Calculated properties

kieserite-type NiSeO$_4$·H$_2$O by r2SCAN+U → electron effective mass 0.56 m_e
monoclinic Sc$_2$Sr$_2$O$_5$ (C2/m, no. 12) by r²SCAN → electron effective mass 0.93 m_e
monoclinic InBr$_2$F (C2/m, no. 12) by r2SCAN+rVV10 → electron effective mass 0.50 m_e
trigonal Mg$_2$SeBr$_2$ (P$\bar{3}$m1, no. 164) by r2SCAN+rVV10 → electron effective mass 0.43 m_e
orthorhombic BiRa$_2$KO$_5$ (Immm, no. 71) by r²SCAN → electron effective mass 0.59 m_e
C15H15NO2 (P-1) by r2SCAN+rVV10 → electron effective mass 5.20 m_e
orthorhombic C$_5$H$_6$OS (P2$_1$2$_1$2$_1$, no. 19) by r2SCAN+rVV10 → electron effective mass 3.10 m_e
tetragonal InMn$_2$AgSe$_4$ (I$\bar{4}$2m, no. 121) by r2SCAN+rVV10 → electron effective mass 0.26 m_e